Computed values

[DFT-PBEsol] Rb2PuO2Cl4 (C2/m), +2.4% biaxial strain in the (001) plane: net spin moment = 0.22 μB/atom
[DFT-PBEsol] Fe₄NiPt₃ (Pmmm, No. 47), on the lattice of Fe4Co3Ni: net spin moment = 1.46 μB/atom
[optPBE-vdW] MnRh₅ (P3̄m1, No. 164): net spin moment = 0.31 μB/atom
[DD-r²SCANH] Cl₅MoORb₂ (I4mm, No. 107), -1% biaxial strain in the (110) plane: net spin moment = 0.11 μB/atom
[DFT-HSE06] FeNiPd₂ (P2/m, No. 10): net spin moment = 1.21 μB/atom
[DFT-PBEsol] Mo4CrMn3 (P4/mmm), +1% biaxial strain in the (001) plane: net spin moment = 0.00 μB/atom
[DFT-PBEsol] EuGa₆Ni (P4/mmm, No. 123): net spin moment = 0.85 μB/atom
[v2-sregTM] HfO₆TaV₂ (R3, No. 146), at 20 GPa: net spin moment = 0.10 μB/atom
[DFT-PBEsol] FeGaNi₂ (Fm3̄m, No. 225), spins parallel: net spin moment = 0.80 μB/atom [experimental value: FeGaNi2 (orthorhombic martensite): saturation moment per atom = 0.792 μB (5 K)]
[DFT-PBEsol] Au₇V (I4/mmm, No. 139): net spin moment = 0.32 μB/atom
[DFT-r2SCAN] AlFeGa (P4₂/mmc, No. 131) (remark: not the ground state): net spin moment = 0.50 μB/atom
[BEEF-vdW] Co₃CuIn₂ (P3m1, No. 156): net spin moment = 0.72 μB/atom
[DFT-HSE06] Ca₂CrO₄ (I4/mmm, No. 139), spins alternating (101) planes: net spin moment = 0.00 μB/atom
[SCAN+rVV10] Ti3Co2Cu (P-3m1): net spin moment = 0.17 μB/atom
[TPSS] Al₃Co₂Ni (P3m1, No. 156): net spin moment = 0.58 μB/atom
[DFT-HSE06] Cr₄Se₈Sr (R3̄m, No. 166), spins alternating (10-10) planes: net spin moment = 0.01 μB/atom